Simulation summary

LaBi2FeO6 (R3) by LAK (remark: doubtful) → mean electron mass 4.19 m_e
LiBiO2 (P4mm) by GGA-PBE → mean electron mass 0.62 m_e
WMoS2Se2 (Cm), +1.2% uniaxial strain parallel to [001] by GFN1-xTB (tight binding) (remark: doubtful: it relaxed to a cell whose proportions differ from the given one's by over 8%) → mean electron mass 1.08 m_e
PbZnS2 (P-6m2) by optB88-vdW (remark: doubtful) → mean electron mass 0.21 m_e
InGaMgO4 (R3m), -0.5% uniaxial strain parallel to [0001] by GGA-PBEsol → mean electron mass 0.24 m_e
ZnIn2SiO6 (R-3) by LDA → mean electron mass 0.21 m_e
ZrTeO4 (Cmmm) by GGA-PBEsol → mean electron mass 0.42 m_e
Ga3B3N5As (Cm), +1.6% uniaxial strain parallel to [100] by GGA-PBEsol → mean electron mass 0.39 m_e
ordered In0.5Sc0.5N (P3m1) by GGA-PBEsol → mean electron mass 0.20 m_e
MnAl2Te4 (Fmm2) by GGA-PBEsol → mean electron mass 0.69 m_e
Lu2ScAlO6 (P4/mmm) by GGA-PBEsol → mean electron mass 0.46 m_e
Ca4Al2TaNbO12 (I4/mmm) by LDA (remark: doubtful) → mean electron mass 0.39 m_e
CdTeMoO6 (P-421m), -3% biaxial strain in the (001) plane by GLLB-SC → mean electron mass 1.55 m_e
Cu2WS4, nanosheet by PW91+U → mean electron mass 1.25 m_e
YScTa2O8 (P2), +1.5% biaxial strain in the (001) plane by GGA-PBEsol (remark: doubtful) → mean electron mass 1.97 m_e
chalcopyrite ZnSiAs2 (I-42d), -1% biaxial strain in the (100) plane by PBEsol+U → mean electron mass 0.34 m_e
InGa5Se4S2 (Cm), +2.4% equibiaxial strain in (100) by PBE+D3(BJ) → mean electron mass 0.12 m_e
BaPbSn2O6 (Amm2), +3% equibiaxial strain in (001) by GGA-PBE (remark: doubtful: the gap is so narrow that the bands may be inverted) → mean electron mass 0.21 m_e
Se (P3121) by SCAN → mean electron mass 0.12 m_e
Zr2PbSiO8 (I-4) by GGA-PBE → mean electron mass 0.84 m_e
WTe2, nanosheet, uniaxial strain of +3% parallel to the shortest primitive vector by SCAN → mean electron mass 0.26 m_e
layered alpha-LiAlO2, (0001) plane strained biaxially by +1.5%, remaining dimensions unchanged by GGA-PBE → mean electron mass 0.50 m_e
CaSnZr2O6 (Pmm2) by LDA → mean electron mass 0.65 m_e
CdZn5O6 (Pmm2), +0.8% biaxial strain in the (001) plane by GGA-PBE → mean electron mass 0.08 m_e